OH-terminated amorphous TiO2 (4.1 OH nm⁻²), reaction [C4H9S]* + Ti(NMe2)4 → NMe2* + [C4H9S]Ti(NMe2)3 (Ti(NMe2)4 = tetrakis(dimethylamido)titanium) at a full inhibitor layer of butanethiol (bound by BuSH + OH* → C4H9S* + H2O; 2.7 per nm²), 1.46 nm² periodic slab model
functional: HSE06-D3(BJ)//r²SCAN+rVV10
remark: not checked against measurements; one patch of a glass that a learned potential made
ΔE, separated reactants → separated products: 0.38 eV

InSe (monolayer, freestanding) with O2 in place of one selenium atom
functional: r²SCAN+rVV10 + spin-orbit coupling
remark: such values missed their lab check
(0/2-) charge transition level above the VBM: 2.25 eV
(0/2-) charge transition level below the CBM: -0.20 eV
ε(0/-2) vs. vacuum: -3.99 eV